DFT results

Q: What does PBE give for LaScO3 (lanthanum scandium oxide) in No. 187?
A: The mean electron effective mass is 0.50 m_e.